Calculated properties

Q: What does r2SCAN give for Ta solute in the Σ19 (331)/[1-10] symmetrical tilt grain boundary of fcc Cu (one impurity atom per 1.11 nm²) (remark: only its sign was checked against measurements)?
A: The Δ(2γ_int) per solute atom in the Rice-Wang model, solute at its most stable site on either fracture surface (negative = embrittling) is 0.16 eV and the work of separation with solute minus that without, per area (solute at the most stable site of either fracture surface) is 0.02 J/m^2.

Q: What does RPBE on r²SCAN geometries give for one impact of a neutral 50 eV Ar atom on α-quartz SiO2(0001) bearing 9.7 nm⁻² geminal silanols, OH-to-F exchanged at 9.7 nm⁻² (perpendicular incidence, path 1.19 Å from F lying 1.3 Å above the top and 1.39 Å from Si lying at the top itself, slab temperature 0 K) (remark: not checked against measurements; one trajectory, not a mean)?
A: The E_final − E_initial (relaxed slab + outgoing species at rest vs. untouched slab + free projectile) is 3.75 eV.

Q: What does r²SCAN+rVV10 give for SiMe3Cl adsorbed on GaN(10-10), with one F on each top Ga and one H on each top N (coverage 1.01 per nm², intact) (remark: at best metastable, as a reacted form is lower in r2SCAN+rVV10)?
A: The N-H(surf)···Cl hydrogen bond length (shortest, H···Cl) is 2.60 angstrom and the largest-magnitude change in Si-Cl bond length on adsorption (signed) is 0.025 angstrom.

Q: What does rev-vdW-DF2//r²SCAN+rVV10 give for N2O on Ge(100)-(2×1) where every dimer carries one OH on one atom and one H on the other, the OH always on the same side of the row (coverage 0.78 per nm², reacted: split into N2 (unbound) and O (on Ge), 1 N-O bond opened) (remark: not checked against measurements; other products may be lower)?
A: The reactive adsorption energy from the gas (negative if exothermic) is -3.00 eV.

Q: What does PBEsol ΔSCF on r²SCAN+rVV10 geometries give for a Hf atom (bonded to 4 I, and to 2 F of the surface) of intact adsorbed HfI4 on monoclinic HfO2(-111) fluorinated to 18.3 F atoms/nm² (coverage 0.76 × 10¹⁴ cm⁻²) (remark: its lab check passed, but had no case like this; the surface is metastable, as it has a lower form; at best metastable, as a reacted form is lower; a bond of the surface opens; less sure for a transition metal in a compound)?
A: The Hf 4f7/2 relative binding energy (substrate line set to zero) is -0.68 eV.

Task: estimate the HSE06 on r²SCAN geometries result for Mo_Si at the 90° Shockley partial in Si [Fd-3m] (Burgers vector 1/6⟨112⟩, line along ⟨110⟩, glide plane (111), core structure: glide set, with the double-period reconstruction, one defect per 15.4 Å of line) (remark: not checked against measurements).
Answer: lowest-formation-energy charge state in the dislocation core, EF at midgap -1 e, equilibrium charge state q in the bulk for EF = E_VBM + Eg/2 0.00 e, charge transition level ε(0/-1) at the dislocation core, relative to the bulk VBM 0.44 eV and Fermi level above the bulk VBM at which the defect in the bulk changes between charge states 0 and -1 1.12 eV

Q: What does rev-vdW-DF2 give for the band of the symmetric N-H stretch of hydrogen-bonded NH2 bonded to Si (one mode per cell) at the reacting site before the step N-H* + Hf(NMe2)4 → N-Hf(NMe2)3* + HNMe2 on amorphous Si3N4 with 4.3 NH2 and 4.3 NH per nm² (1.2 nm² cell) (remark: such values missed their lab check in r2SCAN+rVV10; one small patch, and a learned potential made the glass)?
A: The ω_harm is 3410 cm⁻¹.

Q: What does ωB97M-V//r²SCAN+rVV10 give for the reaction Zr(PEt3)2* + 4 F* → ZrF4(PEt3)2(g) at the added Zr atom (originally bonded to 6 F) on β-ZrF4(100) plus one ZrF4 formula unit (simulation cell with a 1.54 nm² cross-section parallel to the surface) (remark: not checked against measurements; a state may be metastable; crowded by its periodic images)?
A: The ΔE_des of the etch product is 3.01 eV.

Q: What does HSE06 give for the H_i–Ti_Ga complex in monoclinic Ga2O3 (Ga site in a shell of 6 O, mean radius 2.00 Å, charge states +2 and +1 with net moments of 0 μB and 1 μB respectively, the +1 state being metastable) (remark: the pair isn't bound at some charges; the host also self-traps holes; such values missed their lab check)?
A: The spectral width of the emission at T = 0 K (h⁺ capture, initial q = +1) is 0.58 eV.

Q: What does DD-PBE0 on HSE06 geometries give for the V_N–Be_B complex in zinc-blende BN (charge +1, spin 1/2, about C3v symmetry, nucleus: Be with 3 N at 1.60 Å, part of the defect, 2.85 Å from the atom with the most spin)?
A: The isotropic part of the beryllium-9 hyperfine coupling tensor is -2.01 MHz, the axial hyperfine constant (A∥ − a_iso)/2 of the ⁹Be nucleus is -1.61 MHz, the ⁹Be quadrupole coupling constant is 2.29 MHz and the N↑ − N↓ in the atom's Voronoi cell is 0.118 electrons.

Q: What does HSE06 give for the V_O–La_Al complex in α-Al2O3 [R-3c] (charge +1, spin 1/2, about C1 symmetry, nucleus: Al with 5 O at 1.78 to 2.00 Å, 2.94 Å from the atom with the most spin) (remark: the isotropic part lacks core polarization)?
A: The ²⁷Al isotropic hyperfine coupling constant is 83.7 MHz and the ²⁷Al anisotropic hyperfine constant b (A∥ = a + 2b) is 10.6 MHz.

Task: estimate the r2SCAN result for an O atom (bonded to 3 In and 1 Ga; 2.81 Å from the defect) at an O vacancy holding one H (charge -1; as H on metal; the missing O was bonded to 2 In and 1 Ga; nearest metals Ga at 1.6 Å, In at 1.6 Å, In at 2.8 Å, Ga at 3.2 Å and Zn at 3.5 Å) in amorphous In-Ga-Zn oxide (In:Ga:Zn = 2:1:2) (remark: not checked against measurements; a learned potential made the glass; it may ionize in a larger cell; metals trap two of the electrons, and in HSE06 such forms are almost never as stable as charge +1; without the cell's charged background, about 0.2 eV higher per unit of positive charge; with the core hole its sign may differ).
Answer: ΔEB(O 1s, initial state) with respect to the pristine-film O average -0.02 eV and initial-state ΔBE(O 1s) vs. the same atom without the defect 0.19 eV

Task: estimate the r2SCAN result for an O atom (bonded to 3 Ga; to 3 Ga and 1 Zn without the defect; 3.48 Å from the defect) at interstitial H (charge -1; as a hydroxyl; nearest metals Zn at 2.2 Å, Ga at 2.6 Å, Ga at 2.7 Å, Ga at 2.8 Å and Ga at 2.9 Å) in gallium zinc oxide (amorphous, 5 Ga per 1 Zn) (remark: such values missed their lab check; a learned potential made the glass; metals trap two of the electrons; includes a lasting rearrangement of the glass).
Answer: C_Q (e²qQ/h) of ¹⁷O 4.30 MHz and quadrupolar asymmetry 0.78

Q: What does ωB97M-V/C-PCM//B3LYP-D4 give for Si–O bond cleavage in Si(OH)F2-OSiH3 (a cluster model of SiO2) by H3PO4 together with H3O⁺ in aqueous solution (3 extra explicit H2O, [preassociated etchant] = 1 M, associative mechanism) (remark: this method missed its lab check)?
A: The ΔG of the reactant complex vs. separated reactants (25 °C) is 47.1 kJ mol⁻¹, the first transition-state free energy referenced to the reactants at infinite separation (silicon–oxygen bond formation, 25 °C) is 52.9 kJ mol⁻¹, the Gibbs free energy at 25 °C of adduct intermediate Int1 referenced to the infinitely separated reactants is 43.3 kJ mol⁻¹, the Gibbs energy ΔG of transition state 2 (transfer of hydrogen) relative to the infinitely separated reactants at 25 °C is 81.8 kJ mol⁻¹, the G_rel of intermediate 2 (adduct, 25 °C, reference: reactants at infinite separation) is 68.9 kJ mol⁻¹ and the G(TS3, Si-O breaking) − ΣG(isolated reactants) at 25 °C is 71.7 kJ mol⁻¹.

Task: estimate the RPBE//rev-vdW-DF2 result for *C2H4 → *CH2CH + *H over Rh(100) (remark: not checked against measurements).
Answer: reaction energy relative to isolated adsorbed species, without coadsorbate interactions 0.02 eV

Task: estimate the r2SCAN result for an extra Fe atom in organosilicate glass (SiCOH) with one methyl group to each Si (Fermi level at mid-gap) (remark: not checked against measurements; the glass is a bond-switching model; a higher charge may be more stable).
Answer: ground-state charge state 1 e

Task: estimate the r2SCAN result for an O atom (bonded to 2 In, 1 Ga and 1 Zn; 3.40 Å from the defect) at interstitial H (charge +1; as a hydroxyl; nearest metals In at 2.6 Å, In at 2.6 Å, In at 2.6 Å, Zn at 2.7 Å and Zn at 3.0 Å) in amorphous InGaZnO4 cooled from the melt at 3 K/ps (remark: such values missed their lab check; a learned potential made the glass).
Answer: C_Q (e²qQ/h) of ¹⁷O -2.47 MHz and quadrupolar asymmetry 0.21

Q: What does HISS give for near-interface H interstitial in the o-Hf0.5Zr0.5O2(100)/a-SiO2 stack (2.3 Å into the orthorhombic Hf0.5Zr0.5O2 from interface 1, bonded to 1 O at charge +1, bonded to 1 Si at charge -1, Fermi level at the VBM of orthorhombic Hf0.5Zr0.5O2, against H2 molecules) (remark: one site in one model; the H stays a proton, with its electrons on the stack's own atoms; not checked against measurements)?
A: The E_f (q = 0) is 2.60 eV.

Task: estimate the DD-PBE0 on HSE06 geometries result for the V_O–Nb_Zr complex in baddeleyite (ZrO2) (charge 0, spin 1/2, on the O site with 4 Zr at a mean 2.21 Å, about C1 symmetry, nucleus: Zr with 6 O at 2.03 to 2.31 Å, 3.35 Å from the atom with the most spin) (remark: hardly checked against measurements for such a metal; the isotropic part is numerically unsure by about 3 MHz; the isotropic part lacks core polarization).
Answer: isotropic hyperfine parameter a for zirconium-91 8.23 MHz

Q: What does LDA on r²SCAN+rVV10 geometries give for a freestanding (100)-oriented film of TiO2 in the α-PbO2 structure (Pbcn, 6 cation layers thick) (HF adsorbed on both surfaces at 1 per 27 Å² each, indexed to lattice parameters 4.5, 5.5 and 4.9 Å) (remark: not checked against measurements; sensitive to the arrangement of H)?
A: The absolute electrostatic potential energy difference between the vacuum regions on either side of the slab is 0.01 eV.

Task: estimate the optB86b-vdW on r²SCAN geometries result for Ge migration by the interstitial mechanism in MoC [P-6m2] (remark: not checked against measurements).
Answer: barrier to migration parallel to the (001) plane 1.64 eV, upper bound on the migration barrier for three-dimensional diffusion 4.67 eV, solution energy at the highest saddle point, relative to bulk Ge 8.60 eV, relative energy of the true interstitial configuration, referenced to the most stable configuration with the atom on a host site 0.87 eV and migration barrier for purely interstitial diffusion, without occupying a host lattice site 3.77 eV

Q: What does r2SCAN give for tetragonal P42/nmc Hf0.5Zr0.5O2 with Ca substituting 6.25% of the cation sites and charge-compensating vacancies on 3.12% of the O sites (epitaxial constraint: polar phase (111), biaxial strain 0%, orientation of lowest energy for this phase, 1 SQS, Hf15Zr15Ca2O62) (remark: the same calculation in r2SCAN+rVV10 missed its lab check; the tetragonal cell is distorted, and is tetragonal only on average)?
A: The energy difference from the polar Pca2_1 film, E − E_film(Pca2_1) is -11.8 meV per formula unit.

Task: estimate the r²SCAN molecular dynamics result for one impact of a neutral 25 eV Kr atom on pristine (100) facet of TiN (θ = 0°, impact parameters 1.08 Å to the topmost N and 1.12 Å to Ti 0.2 Å below the top, T = 0 K, depth z positive into the slab from the highest host atom, z < 0 above it) (remark: one trajectory, not a mean).
Answer: kinetic energy of the target slab 261.1 fs into the simulation 5.69 eV

Task: estimate the r2SCAN result for Pt_i in amorphous Al2O3 (charge -1 e, most stable site in each amorphous cell, cell-averaged) (remark: a learned potential made the glass).
Answer: net atomic charge of Pt from Bader analysis -0.91 e and total magnetic moment 1 Bohr magnetons